Computed values

At the HSE06 level, B2 PdIn (-3% biaxial strain in the (111) plane) shows a calculated band gap of 0.0 eV. Measurements on unstrained PdIn (B2, Pm-3m) find a band gap of 0 eV (a metal, no gap).

At the HSE06 level, In3S4 in Cmmm (on the lattice of Sc3S4) shows a calculated band gap of 0.0 eV.

According to evGW0@PBEsol, Rb2Ag2HfS4 in C222 has a calculated band gap of 3.1 eV.

According to AM05, MgPd6Ga in P4/mmm has a calculated band gap of 0.0 eV.

At the HSEsol level, Co2Ga2Se5 in P-3m1 shows a calculated band gap of 0.0 eV.

At the PBEsol level, Ag2PuCl6 in C2/m shows a calculated band gap of 0.2 eV.

At the HSE06 level, Rh3NiAl6 in Amm2 (at 12 GPa) shows a calculated band gap of 0.0 eV.

At the HSE06 level, Ba4Bi2S in I4/mmm (at 1.5 GPa) shows a calculated band gap of 1.1 eV.

According to PBEsol, Ir2SbAsS2 in P21 (+4.5% shear strain between [100] and [010]) has a calculated band gap of 1.1 eV.

At the r²SCAN+D3(BJ) level, C8H10 in P21/c (at 2 GPa) shows a calculated band gap of 4.3 eV.

At the PBEsol level, MnNi3Se2S2 in Cmm2 shows a calculated band gap of 0.0 eV.

At the HSE06 level, MnPd2Al4 in R-3m (no spin) shows a calculated band gap of 0.0 eV.

At the r2SCAN level, RuRhAl4 in Cmmm shows a calculated band gap of 0.0 eV.

According to r2SCAN, Al3Ga3S6TeSe2 in Cm (+2% biaxial strain in the (001) plane) has a calculated band gap of 1.0 eV.

At the PBE0-1/3+SOC level, Si4H11NO2Te in Pmn21 shows a calculated band gap of 5.5 eV.

According to r2SCAN, La3ScBiSb3 in Amm2 (on the lattice of La3YBiSb3) has a calculated band gap of 0.0 eV.

According to DD-r²SCANH, ZnSiO3 in Ibam (+2% uniaxial strain along [001], other dimensions held) has a calculated band gap of 7.6 eV.

According to r²SCAN+D3(BJ), TeAs2 in P-3m1 (-0.75% uniaxial strain along [1-100]) has a calculated band gap of 0.0 eV.

At the LDA level, NaC in Fm-3m shows a calculated band gap of 0.0 eV.

At the r2SCAN level, CdZn7O8 in P3m1 (+2% biaxial strain in the (11-20) plane, other dimensions held) shows a calculated band gap of 0.5 eV.

At the HSE06 level, In4AlP4As in R3m shows a calculated band gap of 1.3 eV.

At the WC level, Ca2IrGaO6 in C2/m shows a calculated band gap of 0.0 eV.

According to LDA, Cr3AgS8 in C2/m has a calculated band gap of 0.0 eV.

According to HSE06+D3, C7H16F3NO3S in P-1 has a calculated band gap of 7.9 eV.